Computed values

Q: What does DFT (r2SCAN) give for the (11-20) face of Pd2AuCuSn4 (P-3m1, trigonal) (10.3 Å film)?
A: The E_vac − EF is 4.6 eV.

Q: What does BLYP give for the (100) surface of Ir3Rh (I4/mmm) (3.8 Å film)?
A: The electronic DOS in a window of about ±0.2 eV centered on the Fermi energy is 1.988 states/eV per atom.

Q: What does PBEsol+D3(BJ) give for an atomically thin sheet of ordered In0.25Ga0.75Se0.75S0.25 (Pm, monoclinic) (1 layer)?
A: The valence band maximum below the vacuum level is 5.9 eV.

Task: estimate the hybrid DFT (HSE06) result for a C_N center (next to 6 Sc) in Sc6AlN7 (R-3, rhombohedral) (1 in 14).
Answer: calculated widest gap in the density of states around EF 0.689 eV and calculated energy of the lowest unoccupied state relative to the highest occupied state 0.000 eV

Q: What does DFT (PBEsol) give for a neutral H_i center in Zr3Ni4Ge2Si2 (C2/m, monoclinic) (33-atom cell, from the pure elements) (remark: doubtful: it relaxed to a cell whose proportions differ from the given one's by over 8%)?
A: The E_f is 0.4 eV.

Q: What does LAK give for a neutral Va_Ta center (site 1 of 2) in LuScTa2O8 (P2, monoclinic) (24-atom cell, from the pure elements) (remark: doubtful: it includes the strain energy of another functional's geometry)?
A: The E_f is 17.2 eV.

Q: What does DFT (r2SCAN) give for CsNaSb (I4/mmm, tetragonal)?
A: The calculated widest gap in the density of states around EF is 0.252 eV and the calculated energy of the lowest unoccupied state relative to the highest occupied state is 0.252 eV.

Task: estimate the r2SCAN+SOC result for the (101) face of Sc2NbSi2 (P4/mbm, tetragonal) (13.0 Å film).
Answer: electronic DOS in a window of about ±0.2 eV centered on the Fermi energy 0.760 states/eV per atom